First-principles data

crystal, symmetry, case, theory, calculated band gap [eV]
AgSb3S6, P-1, on the lattice of AgBi3S6, r2SCAN, 0.00